Simulation summary

At the ωB97X-D3(BJ) level, gaseous TeOF3⁻ (singlet, anion of: trifluorooxotellurium) shows a largest F-Te-O angle of 103 degrees.